Computed values

Sr-La-Cu-Ag compound SrLa2Cu3Ag3 in P-62m, +1.6% uniaxial strain along [11-20] by TPSS -> density of states within about 0.2 eV of the Fermi level 0.676 states/eV per atom
Cr4Zn2CP in P-3m1 by MVS (remark: doubtful) -> magnetic moment 0.63 μB/atom
trippkeite copper(II) metaarsenite, +1.5% biaxial strain in the (110) plane by r2SCAN+D3(BJ) -> strain normal to the (110) plane -0.641 %
orthorhombic CuGeO3 in Pmma, +4.5% shear strain between [001] and [100] by PBEsol+SOC -> density of states within about 0.2 eV of the Fermi level 0.220 states/eV per atom, largest spin moment on one atom 0.604 μB, largest orbital moment on one atom, in size 0.040 μB